First-principles data

crystal	symmetry	method	result
RhAu8	I4/mmm	PET-OMat-S (machine-learned potential)	Voigt–Reuss–Hill shear modulus 17.30 GPa; aggregate Young's modulus Y (VRH) 49.91 GPa; elastic modulus C11 174.9 GPa; elastic modulus C12 121.3 GPa; elastic modulus C13 139.6 GPa; elastic modulus C33 155.7 GPa
Li6Ac2AsP3	Cm	HSE06	Voigt–Reuss–Hill shear modulus 42.10 GPa; aggregate Young's modulus Y (VRH) 100.8 GPa; formation energy referenced to the P-3m1 phases of Li3AcP2 and Li3AcAs2 2.236 meV per atom; VRH Poisson's ratio 0.197; longitudinal sound speed in the polycrystalline material 4.831 km/s; transverse sound velocity vt of the polycrystalline aggregate 2.968 km/s